DFT results

Crystal  Case  Functional  Remark  Integrated spin magnetization in the atom's Voronoi volume [electrons]
ferroelectric orthorhombic HfO2  Si on the Hf site complexed with Ti on the Hf site (Si_Hf–Ti_Hf), charge +1, spin 1/2, about C1 symmetry, nucleus: Hf with 7 O at 2.00 to 2.47 Å, 2.47 Å from the atom with the most spin  DD-PBE0 on HSE06 geometries  a lower, rearranged state exists; the electron may be partly the host's own  -0.004